Calculated properties

## an N vacancy with added F near the interface of Al2O3 on GaN(0001), 0.9 Å into the GaN from interface 2, the N face, (000-1), of GaN against Al2O3
HSE results
remark: one site in one model; this method missed its lab check
69Ga isotropic hyperfine interaction at the main spin-bearing atom, charge state +1: 995.2 MHz

## F on N's site with added H near the interface of Si3N4 on the polar faces of GaN, 3.2 Å into the GaN from interface 1, the Ga face, (0001), of GaN against Si3N4
HSE results
remark: one site in one model; its depth differs with its charge; this method missed its lab check
69Ga isotropic hyperfine interaction at the main spin-bearing atom, charge state +2: 2140.3 MHz

## Ga vacancy near the interface of Si₃N₄ on polar Al₀.₂₅Ga₀.₇₅N, Al₀.₂₅Ga₀.₇₅N side of interface 1 (metal face (0001), against Si₃N₄), 3.2 Å deep, coordinated by 4 N
HSE results
remark: one site in one model; the defect moves or rebonds away from this site; this method missed its lab check
69Ga isotropic hyperfine interaction at the main spin-bearing atom, charge state +2: 147.8 MHz

## N vacancy in the interfacial region of pseudomorphic Al₀.₅Ga₀.₅N on GaN(0001), in GaN, 0.9 Å from interface 2 (GaN (0001̄), N face, against Al₀.₅Ga₀.₅N), 1 Al + 3 Ga neighbours
HSE results
remark: one site in one model; this method missed its lab check
69Ga isotropic hyperfine interaction at the main spin-bearing atom, charge state 0: 1447.8 MHz

## an As vacancy near the interface of pseudomorphic In0.5Al0.5As on In0.5Ga0.5As(001), 3.7 Å into the In0.5Ga0.5As from interface 1, at a site bonded to 2 Ga + 2 In
HSE results
remark: one site in one model; this method missed its lab check
69Ga isotropic hyperfine interaction at the main spin-bearing atom, charge state 0: 1989.7 MHz